According to r2SCAN meta-GGA, Bi4(Te2O10)(IO3)2Cl2 (Cc) has a formation enthalpy of -0.99 eV atom⁻¹.

At the r2SCAN meta-GGA level, tetragonal LaMnFeSi₂ (I4̄m2) shows a volume of 17.7 Å³/atom.

According to HSE06 hybrid DFT, rhombohedral Zn₂FeSbO₆ (R3) has a calculated minimum direct band gap of 3.77 eV and a bandgap calculated with spin–orbit coupling (SOC) of 3.62 eV.

At the r2SCAN+rVV10 level, monoclinic Tl₃Mg₂USe₆ (C2/m) shows an electron effective mass me* at 3° from a of 3.1 m0, an electron effective mass along the b axis of 3.9 m0 and an electron mass 3° off the ab-plane normal of 25 m0.